* PtPdNi2 [R-3m]: EAM (force field) elastic constant C44 53.12 GPa, Poisson's ratio (Hill average) 0.361, longitudinal speed of sound in a polycrystal 4.416 km/s, transverse speed of sound in a polycrystal 2.060 km/s, elastic Debye temperature 291.8 K